ordered Ag3In0.5Al0.5 in R-3, #148, Pb_In defect, 1 out of 4 by MS0 (remark: doubtful: it includes the strain energy of another functional's geometry) => energy of substitution 0.62 eV
elpasolite CuNaRb2F6, Ag_Cu defect, 1 out of 4 by PET-OMat-S (machine-learned potential) => energy of substitution 1.80 eV
Zn3LaMg2 in P6/mmm, #191, Hg_Zn defect, 1 out of 18 by DFT-PBEsol => energy of substitution -0.40 eV
Nb3Cr5N4 in P4mm, Fe substituting for Cr (site 2 of 5), 1 in 20 by DFT (r2SCAN) (remark: doubtful) => energy of substitution 0.71 eV
CuBa2O3 in Immm, #71, Y_Ba defect, 1 out of 10 by DFT-PBEsol (remark: doubtful: a missing or small moment may come from starting with too little spin, or none) => energy of substitution -1.83 eV
W2MgO6 in Pmn21, #31, N_O defect (site 1 of 4), 1 out of 24 by DFT-PBEsol => energy of substitution 2.38 eV
alpha-diplatinum silicide, Co_Pt defect, 1 out of 16 by MS0 (remark: doubtful: the cell's symmetry or starting geometry may have kept it from a lower structure) => energy of substitution 0.64 eV
SnInAgTe4 in I-4, #82, Nb_Sn defect, 1 out of 5 by DFT (r2SCAN) => energy of substitution 0.36 eV
InZnGeN3 in P21, #4, Ga_Ge defect, 1 out of 6 by SevenNet-l3i5 (machine-learned potential) => energy of substitution 0.34 eV
InPt2Mg in P4/mmm, #123, Fe_Pt defect, 1 out of 16 by DFT-PBEsol => energy of substitution 1.83 eV
beta-Nb2C in P-31m, As substituting for Nb, 1 in 18 by hybrid DFT (HSE06) => energy of substitution 3.65 eV
Pd3IrNb4Si4 in Pm, #6, Ta_Nb defect (site 3 of 4), 1 out of 8 by hybrid DFT (HSE06) => energy of substitution 0.21 eV